gaseous thd, name: the neutral radical of the 2,2,6,6-tetramethyl-3,5-heptanedionato ligand by ωB97M-V//ωB97X-D3(BJ) → cation relaxation energy (E_rearranged − E_neutral geometry) -3.31 eV, ΔE for anion relaxation from the neutral equilibrium structure -0.49 eV
isolated neutral H–Si diatomic system, lowest electronic state found, classical scattering, repulsive part of the potential, Si projectile on a stationary H target, lab-frame energy by scalar-relativistic r2SCAN (remark: not checked against measurements) → nuclear stopping cross section at 2886 eV 135 eV Å², nuclear stopping cross section at 8659 eV 143 eV Å², nuclear stopping cross section at 28862 eV 132 eV Å²
an extra K atom in amorphous La2Si2O7, charge +1, mean over cells by r²SCAN (remark: a learned potential made the glass) → Bader charge of potassium (K) at the beginning of the diffusion hop 0.84 e, total spin moment at the initial state (IS) of the hop 0 μB, minimum K–neighbour separation at the beginning of the migration path 2.55 angstrom, glass strain energy at the initial minimum of the migration path 0.78 eV
a-SiO2 with an OH site density of 4.1 sites/nm², bis(ethylcyclopentadienyl)ruthenium adsorbed on a full inhibitor layer of CF3COOH (bound by CF3COOH + OH* → C2O2F3* + H2O; 3.4 per nm²), less one molecule per cell,, 1.45 nm² of surface per supercell by transition-state theory on optB88-vdW//r2SCAN+rVV10 (remark: not checked against measurements; one patch of a glass that a learned potential made; the slab has a lower form; with estimated vibrations) → Arrhenius activation energy for molecular desorption (250 °C) 1.03 eV, log10 k_des (k_des in s⁻¹) for desorption of the intact molecule at 150 °C 6.0, log10 k_des (k_des in s⁻¹) for desorption of the intact molecule at 250 °C 8.3, log10 k_des (k_des in s⁻¹) for desorption of the intact molecule at 350 °C 9.9
In-Ga-Zn oxide (amorphous, 2:1:2 metal atomic ratio), In atom (neighbours O at 2.02, 2.10, 2.20, 2.37 and 2.42 Å; nearest metal Zn at 3.15 Å; 2.07 Å from the defect) at an O vacancy (charge +2; the missing O was bonded to 2 In and 1 Zn; nearest metals In at 2.1 Å, In at 2.4 Å, Zn at 2.7 Å, Ga at 3.1 Å and Zn at 3.4 Å) by LAK ΔSCF on r2SCAN geometries (remark: not checked against measurements; a learned potential made the glass; without the cell's charged background, about 0.2 eV higher per unit of positive charge) → core-electron binding energy shift ΔCEBE of In 3d from the In mean in the defect-free film 0.71 eV
benzaldehyde adsorbed on W(110), with half a layer of O in threefold hollows (2×1), adsorbed as the whole molecule, 0.88 per square nanometre by vdW-DF2 → minimum O-W distance between adsorbate O and surface W 2.11 angstrom
pristine Ru(0001), surface Ru atom (bonded to 9 Ru, and to C of the adsorbate; 0.1 Å above the adsorbate-free surface's top heavy atom) beside the adsorbed product of the step Ni(CO)4 → Ni(CO)3* + CO*, adsorbed at an areal density of 0.99/nm² by r2SCAN ΔSCF on r2SCAN+rVV10 geometries (remark: its lab check passed, but had no case like this; the product may have lower forms) → Ru 3d5/2 core-level binding energy (CLBE, Fermi-level reference, aligned to one measured peak) 279.92 eV, Ru 3d5/2 binding energy shift relative to the substrate peak -0.07 eV, Ru 3d5/2 CLS in the initial-state approximation, relative to the substrate peak -0.24 eV, Ru 3d5/2 final-state shift vs. the substrate line 0.17 eV
a free-standing (110) film of 4 cation layers cut from rutile (P42/mnm) TiO2, 2×1 cell, with 1 × (O replaced by 2 F) on each face per 38 Å² cell by HSE06 on r2SCAN+rVV10 geometries (remark: not checked against measurements; these methods wrongly put other TiO2 phases below rutile) → energy relative to the bulk rutile (P42/mnm) phase and free HF and H2O at 0 K -25.1 meV per cation
gas-phase ion-pair formation e⁻ + Hmmp → CH3OCHC(CH3)2OH⁺ + H⁻ + e⁻, parent molecule: 1-methoxy-2-methyl-2-propanol by ωB97M-V//ωB97X-D3(BJ) (remark: not checked against measurements) → thermodynamic energy threshold E_thr at 0 K 9.56 eV
the product complex of the gas-phase reaction Hf(CH3CH2NCH3)4 + SiH3OH → Hf(CH3CH2NCH3)3(OSiH3) + CH3CH2NHCH3, singlet; second reactant: a molecular model of a lone silanol, in its smallest model; surface modeled: silica by ωB97X-D3(BJ) → length of the Hf–N bond that is cleaved in the reaction 2.52 angstrom, Hf-N MBO (bond broken on reaction) 0.27, length of the H–O bond that is cleaved in the reaction 2.54 angstrom, H-O MBO (bond broken on reaction) 0.00, separation of the hafnium and oxygen atoms between which the reaction forms a bond 2.02 angstrom, Hf-O Mayer bond order (bond formed by the reaction) 0.84
LaCl3 surface with (10-10) orientation, reaction La* + TMEDA(g) → La(TMEDA)* (TMEDA = tetramethylethylenediamine) at a top La atom (originally bonded to 8 Cl), periodic surface cell, 1.96 nm² in area by ωB97M-V//r2SCAN+rVV10 (remark: not checked against measurements; a state may be metastable) → energy of reaction for ligand uptake -1.33 eV
rhodium aluminide (space group Pm-3m, #221), suspended (110)-oriented film, 0.63 nm in thickness,, conduction along [1-10] at 300 K, 3 atomic planes thick by PBEsol + non-self-consistent spin-orbit coupling on rescaled r2SCAN geometries (remark: not checked against measurements) → ballistic conductance divided by width (Gb/W) 5.03 G₀/nm, Sharvin conductance per unit cross section GSh/A 0.618 ×10¹⁵ S/m², specific ballistic conductance (G/A) divided by its bulk value 1.47, CRTA conductivity divided by the bulk value at identical τ 1.06
pristine TiN(100) compared to amorphous Si3N4 bearing NH2 (4.3 nm⁻²) and NH (4.3 nm⁻²), initial uptake of (benzene)(1,3-cyclohexadiene)ruthenium after the inhibitor acetic acid (100 Pa; a full layer wherever it stays), precursor pressure of 10 Pa by transition-state theory on optB88-vdW//r2SCAN+rVV10 (no better than guessing on published processes) (remark: r2SCAN+rVV10 missed its lab check on sticking probabilities; first steps on ideal surfaces, not a film's selectivity; one patch of a glass that a learned potential made; the limits are for a further step that takes 1 s or no time; the slab has a lower form; this approach missed its lab check on selectivity; uptake on Si3N4 may be too low; uptake on TiN(100) is rough) → log₁₀ of uptake rate on TiN(100) over Si3N4 (lower limit, 150 °C) -33.0, log₁₀ of uptake rate on TiN(100) over Si3N4 (lower limit, 250 °C) -26.8, log₁₀ of uptake rate on TiN(100) over Si3N4 (lower limit, 350 °C) -22.5, upper bound on log10(r_TiN(100)/r_Si3N4) at 150 °C -21.7, upper bound on log10(r_TiN(100)/r_Si3N4) at 250 °C -14.8, upper bound on log10(r_TiN(100)/r_Si3N4) at 350 °C -11.2
Co (space group P63/mmc), cleavage through a sheet of Ga on Co sites in the (0001) plane, 4.78 Ga per nm² or 1 per 4 primitive cells of the plane, neutral cell, cut between atomic planes 1.98 Å apart by r2SCAN+rVV10 on rescaled PBEsol geometries (remark: not checked against measurements) → W_sep(with Ga) − W_sep(pure) per Ga atom for rigid cleavage -0.90 eV, maximum traction under rigid separation (estimated at the PBEsol peak-traction opening) 32.0 GPa, relative shift of the maximum traction from the pure-crystal value, estimated at the opening of maximum traction in PBEsol -13.2 %
Ru_Al in the topmost plane of θ-CuAl2(001) (Al termination), off-site relaxation of Ru by rev-vdW-DF2 (remark: this method missed its lab check on pure metals; run without spin, though it may be magnetic) → Ru_Al defect formation energy with chemical potentials from solid Ru and solid Al 0.09 eV, ΔE_seg (this site minus the equivalent site at 4.7 Å depth) 0.18 eV
reaction Mo((CH3)3CN)2(N(CH3)2)2* → Mo((CH3)3CN)(N(CH3)2)2* + (CH3)3CN* on Mo(110) by rev-vdW-DF2 (remark: this method puts whole depositions too far uphill) → reaction energy with each species adsorbed separately -1.69 eV
gas-phase dissociative electron attachment e⁻ + ZnMe(StBu) → ZnMe + StBu⁻ by ωB97M-V//ωB97X-D3(BJ) (remark: not checked against measurements) → thermodynamic energy threshold E_thr at 0 K 1.46 eV
m-zirconium oxide, Al interstitial (Al_i) by HSE → Al–O nearest-neighbour bond length for charge +3 1.78 angstrom, Al–O nearest-neighbour bond length for charge +1 1.76 angstrom
amorphous InGaZnO4, Zn atom (with a share of the trapped electrons; neighbours O at 1.85, 1.88 and 1.95 Å; nearest metal In at 2.89 Å; 3.29 Å from the defect) at an O vacancy (charge 0; the missing O was bonded to 2 Ga and 1 Zn; nearest metals In at 2.1 Å, Zn at 2.1 Å, Ga at 2.2 Å, Ga at 2.9 Å and In at 3.2 Å) by LAK on r2SCAN geometries (remark: such values missed their lab check; a learned potential made the glass) → QCC C_Q for Zn-67 50.9 MHz, quadrupolar asymmetry 0.49
HfO2(-111) (monoclinic phase, bare surface), ligand transfer O* + MoF6 → O-MoF5* + F*, which hands F to a top Hf atom (originally bonded to 6 O), periodic surface cell, 1.31 nm² in area by transition-state theory on r2SCAN+rVV10 (remark: not checked against measurements; a higher saddle may lie on the way) → log10 of the rate coefficient in s⁻¹ for crossing the activation barrier from the adsorbed state, 150 °C 10.8, log10 of the rate coefficient in s⁻¹ for crossing the activation barrier from the adsorbed state, 250 °C 11.1, log10 of the rate coefficient in s⁻¹ for crossing the activation barrier from the adsorbed state, 350 °C 11.4
trisilylamine adsorbed on bare Cu2O(111), coverage 0.81 per nm², intact by HSE06-D3//r2SCAN+rVV10 (remark: not checked against measurements; partly dissociated, with a bond stretched by over 18%; the surface is metastable, as it has a lower form; at best metastable, as a reacted form is lower in r2SCAN+rVV10) → adsorption energy E_ads (negative = exothermic) -2.16 eV
the aqueous equilibrium [Al(C3H2O4)(H2O)4]⁺ + C3H2O4²⁻ ⇌ [Al(C3H2O4)2(H2O)2]⁻ + 2 H2O, ligand, in any protonation state: malonate by ωB97M-V/SMD//B3LYP-D4 with no outer waters (remark: this method missed its lab check; the method's mean absolute error on like measurements is 8.1 log units) → base-10 logarithm of the binding constant K at 25 °C 19.8, ΔrG⦵(25 °C) -113.1 kJ mol⁻¹
the reaction SiF3I* → SiF3* + I* on Si-terminated tetragonal WSi2(112) by optB88-vdW//rev-vdW-DF2 (remark: not checked against measurements) → reaction energy with each species adsorbed separately -1.47 eV
Ba-substituted perovskite SrTiO3 (3 Ba on Sr sites per 4 formula units), lowest arrangement found, (001) film at +2% biaxial strain, space group Pmm2, pseudocubic axes a ≤ b by GGA-PBEsol (remark: not checked against measurements; for one orientation of the dopants; omits the quantum motion that keeps real SrTiO3 non-polar; includes local shifts around the defects) → average Ti polar off-centering along a 0.149 angstrom, average Ti polar off-centering along b 0.149 angstrom, site-averaged Ti polar displacement δc 0.000 angstrom